Simulation summary

| Compound | Symmetry | Case | Theory | Largest shift of a host atom [Å] |
|---|---|---|---|---|
| LiSb$_{3}$O$_{8}$ | P2$_{1}$/c | neutral O interstitial, 48-atom simulation cell | r2SCAN | 0.727 |
| Sn$_{3}$TiS$_{8}$ | R$\bar{3}$m | neutral Ti interstitial, 24-atom simulation cell | r2SCAN | 3.455 |
| RuLa | P6$_{3}$/mmc | neutral O interstitial, 32-atom simulation cell | r2SCAN | 0.143 |
| IrThSi$_{3}$ | I4mm | neutral H interstitial, (001) biaxial strain ε = -2% (indexed on the ordered crystal's axes), 25 atoms per cell | PBEsol | 0.098 |
| Pd$_{2}$PtHfTe$_{8}$ | P3m1 | neutral Te interstitial, 36-atom simulation cell | r2SCAN | 0.872 |
| NiRhMg$_{4}$ | I422 | neutral O interstitial, 24-atom simulation cell | r2SCAN | 0.106 |
| Heusler ZrAu2In | Fm-3m | neutral H interstitial, 32-atom cell | r2SCAN | 0.197 |
| InYSe$_{3}$ | P3m1 | neutral vacant Se site (next to 1 In), 35-atom simulation cell | r2SCAN+D3(BJ) | 1.048 |
| ZrIBr2 | Cmcm | neutral He interstitial, 32-atom cell | r2SCAN+D3(BJ) | 0.121 |
| AgTl2CrCl6 | C2/m | neutral Cl interstitial, 30-atom cell | r2SCAN | 3.432 |
| Cu7P | Fm-3m | neutral H interstitial, 32-atom cell | r2SCAN | 0.172 |
| BaLaTi2O6 | P4/mmm | neutral N interstitial, 30-atom cell | r2SCAN | 0.748 |
| Ga$_{3}$Ir$_{4}$Mn | I4/mmm | neutral C interstitial, 32-atom simulation cell | r2SCAN | 0.349 |
| SnCa$_{3}$Se$_{4}$ | Cmmm | neutral Ca interstitial, 32-atom simulation cell | r2SCAN | 1.267 |
| Ru$_{3}$HfSc$_{2}$ | P4/mmm | neutral H interstitial, 24-atom simulation cell | r2SCAN | 0.116 |
| Sn$_{3}$TiS$_{7}$Se | R3m | neutral S interstitial, 24-atom simulation cell | r2SCAN | 1.047 |
| SnIn$_{2}$ZnO$_{6}$ | R3 | neutral In interstitial, 40-atom simulation cell | r2SCAN | 1.919 |
| Cd$_{3}$S$_{2}$Se | P6$_{3}$mc | neutral F interstitial, 36-atom simulation cell | r2SCAN | 0.246 |
| Ni2In2Bi | P3m1 | neutral Ni interstitial, 30-atom cell | r2SCAN | 0.198 |
| HfPdSn | P63mc | neutral H interstitial, 36-atom cell | r2SCAN | 0.104 |
| AlGa$_{5}$Sb$_{6}$ | Pm | neutral Al interstitial, 24-atom simulation cell | r2SCAN | 2.613 |
| Zr$_{2}$PbBaO$_{6}$ | Cm | neutral Cu interstitial, 30-atom simulation cell | r2SCAN | 0.972 |
| Bi$_{2}$Pd$_{3}$S$_{2}$ | I2$_{1}$3 | neutral S on the Pd site, 28-atom simulation cell | r2SCAN | 0.410 |
| AlB$_{2}$N$_{3}$ | Pm | neutral N interstitial, 48-atom simulation cell | r2SCAN | 0.490 |